Task: estimate the LDA result for a neutral $\mathrm{V_{Be}}$ center in wurtzite beryllium oxide (P6$_3$mc) (periodic cell with 36 atoms).
Answer: total spin moment m$_s$ of the cell 2 μ_B and maximum spin magnetic moment on a single atom 0.385 μ_B

Task: estimate the PBE+U result for a neutral $\mathrm{V_{O}}$ center (next to 1 Ti) in Ba$_2$ZrTiO$_6$ (Cm) (periodic cell with 30 atoms).
Answer: total spin moment m$_s$ of the cell 1.983 μ_B and maximum spin magnetic moment on a single atom 0.479 μ_B

Task: estimate the PBEsol+D3(BJ) result for a neutral $\mathrm{V_{Na}}$ center in rock-salt sodium chloride (periodic cell with 54 atoms).
Answer: total spin moment m$_s$ of the cell 0.900 μ_B and maximum spin magnetic moment on a single atom 0.095 μ_B

Q: What does LDA give for a neutral $\mathrm{V_{Ti}}$ center in titanium dioxide (Imma) (biaxial ε$_∥$ = +3% on (100), 30 atoms/cell)?
A: The total spin moment m$_s$ of the cell is 0.003 μ_B and the maximum spin magnetic moment on a single atom is 0.001 μ_B.

Q: What does GGA-PBEsol give for a neutral $\mathrm{V_{O}}$ center (site 2 of 2) in lithium manganese silicate (Fmm2) (periodic cell with 32 atoms)?
A: The total spin moment m$_s$ of the cell is 0.001 μ_B and the maximum spin magnetic moment on a single atom is 4.345 μ_B.

Q: What does r2SCAN+rVV10 give for a $\mathrm{Al_{Zn}}$ center in K$_4$ZnAsP (R3m) (substituted fraction x = 1/4) (remark: doubtful: the moment doesn't fit the electron count, so bands are partly filled on this k-mesh)?
A: The total spin moment m$_s$ of the cell is 0.750 μ_B and the maximum spin magnetic moment on a single atom is 0.033 μ_B.

Task: estimate the GGA-PBE result for a neutral S vacancy (site 3 of 3) in TiSn3S7Te (R3m) (24-atom cell) (remark: doubtful).
Answer: total spin moment m$_s$ of the cell 0.284 μ_B and maximum spin magnetic moment on a single atom 0.062 μ_B

Q: What does GGA-PBE give for a neutral $\mathrm{V_{Mg}}$ center in antifluorite magnesium germanide (Fm-3m) (periodic cell with 24 atoms)?
A: The total spin moment m$_s$ of the cell is 0.002 μ_B and the maximum spin magnetic moment on a single atom is 0.000 μ_B.